Simulation summary

## monoclinic ordered Sr$_{0.75}$Ca$_{0.25}$AuAs (#12)
HSE06 results
remark: doubtful: it includes the strain energy of another functional's geometry
energy of mixing from SrAuAs and CaAuAs in the P63/mmc structure: 3.840 meV/atom